Formula, Symmetry, System, Theory, Remark, Result
[AuCl3(H2O)] = [AuCl3(OH)]⁻ + H⁺ in aqueous solution, -, -, PBE0-D3(BJ)/SMD//B3LYP-D4 with no outer waters and a literature proton hydration energy, the same calculation in ωB97M-V/SMD missed its lab check; the method's mean absolute error on like measurements is 4.1 log units, pK_a at 25 °C -2.1
diamond cubic Si, -, "defect pair of substitutional Ge and an interstitial F atom, charge -1", r²SCAN, such values missed their lab check; one k-point can split like atoms by about 0.3 eV; the frozen core may make Si's shifts 10 to 20% too large, Si 2p binding-energy shift from the defect-free crystal in the initial-state approximation (average of 3 atoms 6.0 Å from the defect center) -0.37 eV
alpha-As2Te3, C2/m, "W on As's site, on the 4i site with 6 Te neighbours at a mean 2.87 Å, with the pure elements as reservoirs", rev-vdW-DF2 with HSE06 band edges, not checked against measurements, ΔHf (EF = E_VBM + Eg/2) 1.19 eV; defect charge state q (EF at midgap) 1 e
amorphous InGaZnO_x (In/Ga/Zn molar ratio 1/1/2), -, "Ga atom (with a share of the trapped electrons; neighbours O at 1.84, 1.89 and 1.98 Å; nearest metal Zn at 2.45 Å; 2.1 Å from the defect) at an O vacancy (charge 0; the missing O was bonded to 1 In, 1 Ga and 2 Zn; nearest metals Zn at 1.8 Å, Ga at 2.1 Å, In at 2.5 Å, Zn at 2.6 Å and Zn at 2.9 Å)", r²SCAN, such values missed their lab check; a learned potential made the glass, quadrupole interaction constant C_Q of the ⁷¹Ga nucleus -22.1 MHz; EFG asymmetry parameter η 0.76